Computed values

We ran r2SCAN on r2SCAN+rVV10 geometries on a surface Ir atom (bonded to 9 Ir, and to F of the adsorbate; 1.3 Å below the adsorbate-free surface's top heavy atom) beside intact adsorbed BF3 on Ir(111), with a quarter layer of O in fcc hollows (2×2) (coverage 0.98 per nm²) (remark: a bond of the surface opens) and found that its Bader atomic charge q(Ir) in the electronic ground state is 0.19 e and its Q_Bader of Ir (final state, incl. core-hole charge) is 0.01 e.